First-principles data

PET-MAD-S 1.6 (machine-learned potential) predicts that InGaAlAs3 [P3m1] has a compression modulus of 62 GPa.
LDA predicts that SnO (tin(II) oxide) [P4/nmm] (keeping the PbO lattice) has a compression modulus of 21 GPa. As measured, unstrained SnO (P4/nmm) has a bulk modulus of 35 GPa.
optB88-vdW gives CuAu-ordered AISe a compression modulus of 46 GPa. In experiments on AgInSe2 (chalcopyrite, I-42d), the bulk modulus is 42 GPa.
PBE gives bcc Fe [Im-3m] a compression modulus of 200 GPa. In experiments on it, the bulk modulus is 170 GPa (293 K).
PBE gives InGa2PAs2 [P3m1] a compression modulus of 59 GPa.
SevenNet-l3i5 (machine-learned potential) predicts that Sr2HfSnN4 [C2/m] has a compression modulus of 137 GPa.
PET-OMAD-S (machine-learned potential) predicts that InGaAsBi [Pmm2] has a compression modulus of 45 GPa.
GFN1-xTB (tight binding) gives SiC (carborundum) [C2/m] a compression modulus of 196 GPa. When SiC (phase not stated) is measured, the bulk modulus is 210 GPa (polycrystal, 298 K).
PBEsol gives ordered InSb0.25P0.75 [P-43m] a compression modulus of 59 GPa.
PBE+D3(BJ) predicts that ordered ReS0.5Se1.5 [P-3m1] has a compression modulus of 45 GPa.
MACE-MPA-0 (machine-learned potential) gives FeAg [P4/mmm] (on the lattice of FePt) a compression modulus of 189 GPa.
PBE predicts that Rb2Cs2PI [R-3m] has a compression modulus of 7 GPa.